Simulation summary

Task: estimate the r2SCAN molecular dynamics result for the recoil ejection of O from the surface of (001) surface of monoclinic HfO$_{2}$, bare and reconstructed (kick along the outward normal to the O atom, which has 3 O-Hf bonds to the surface and lies 1.59 Å below the highest atom, 1.06 nm² cell at 0 K, one trajectory after a recoil of 12.32 eV).
Answer: atomic-sphere magnetic moment of the O at t = 42.37 fs 1.16 μ_B, atomic-sphere magnetic moment of the O at t = 53.25 fs 1.29 μ_B, atomic-sphere magnetic moment of the O at t = 67.79 fs 1.36 μ_B and atomic-sphere magnetic moment of the O at t = 83.99 fs 1.37 μ_B

Q: What does r2SCAN molecular dynamics give for the recoil ejection of O from the surface of bare bixbyite In2O3(111) (kick along the outward normal to the O atom, which has 4 O-In bonds to the surface and lies 1.36 Å below the highest atom, 1.78 nm² cell at 0 K, one trajectory after a recoil of 7.58 eV)?
A: The atomic-sphere magnetic moment of the O at t = 64.09 fs is 1.38 μ_B and the atomic-sphere magnetic moment of the O at t = 81.71 fs is 1.46 μ_B.

Task: estimate the r2SCAN molecular dynamics result for the recoil ejection of O from the surface of pristine Al(111) after an uptake of 7.3 O atoms nm⁻² (kick along the outward normal to the O atom, which has 3 O-Al bonds to the surface and is outermost, 0.83 nm² cell at 0 K, one trajectory after a recoil of 10.56 eV).
Answer: atomic-sphere magnetic moment of the O at t = 4.87 fs 0.00 μ_B, atomic-sphere magnetic moment of the O at t = 10.37 fs 0.00 μ_B, atomic-sphere magnetic moment of the O at t = 15.98 fs 0.64 μ_B, atomic-sphere magnetic moment of the O at t = 24.37 fs 0.98 μ_B, atomic-sphere magnetic moment of the O at t = 34.43 fs 1.14 μ_B and atomic-sphere magnetic moment of the O at t = 44.12 fs 1.21 μ_B

Q: What does r2SCAN molecular dynamics give for the recoil ejection of O from the surface of bare anatase TiO2(101) (kick along the outward normal to the O atom, which has 2 O-Ti bonds to the surface and is outermost, 1.16 nm² cell at 0 K, one trajectory after a recoil of 9.947 eV)?
A: The atomic-sphere magnetic moment of the O at t = 5.09 fs is 0.00 μ_B, the atomic-sphere magnetic moment of the O at t = 11.2 fs is 0.59 μ_B, the atomic-sphere magnetic moment of the O at t = 18.98 fs is 0.89 μ_B, the atomic-sphere magnetic moment of the O at t = 26.69 fs is 1.08 μ_B, the atomic-sphere magnetic moment of the O at t = 37.64 fs is 1.20 μ_B and the atomic-sphere magnetic moment of the O at t = 52.86 fs is 1.30 μ_B.